First-principles data

According to HSE06 hybrid DFT, a Mg–As defect pair (Mg_C–As_C) in diamond (carbon) (charge 0, spin 1/2, about C3v symmetry, nucleus: C with 3 C at 1.52 to 1.53 Å and 1 As at 1.83 Å, 1.83 Å from the atom with the most spin, mean of 3 alike) has an isotropic ¹³C hyperfine coupling constant of 10.3 MHz, a ¹³C anisotropic hyperfine parameter b (A∥ = a + 2b) of 2.70 MHz, a site spin magnetisation (Voronoi-cell integration) of 0.023 electrons, a s-orbital spin population in the atom's PAW sphere of 0.002 electrons and a p-projected spin magnetization within the atom's PAW sphere of 0.010 electrons.